DFT results

| Crystal | Symmetry | System | Theory | Remark | Result |
|---|---|---|---|---|---|
| α-Al<sub>2</sub>O<sub>3</sub>(0001) (hydroxylated, bridging OH: 15.3 nm⁻²) | - | band of the antisymmetric deformation of CH3 bonded to O (mixed with the umbrella of CH3 bonded to O; 4 modes per cell) at the reacting site after the step O-H* + SiPh(OMe)3 → O-SiPh(OMe)2* + MeOH, cell area 1.4 nm² | r²SCAN+rVV10 | not checked against measurements; the product may have lower forms | infrared intensity (per cell, field normal to the surface) 4.1 km/mol |
| MgO | Fm-3m | Zr on Mg's site, net spin 0 μB at charge +2 and 1 μB at charge +1 | r²SCAN + one-dimensional multiphonon theory with HSE06 coupling | the carrier changes its orbital on the way; from an extrapolated curve; other routes probably dominate; such values missed their lab check badly, and real capture can be far faster | direct multiphonon capture cross-section at 300 K (electron capture at charge +2) 1.2e-17 cm² |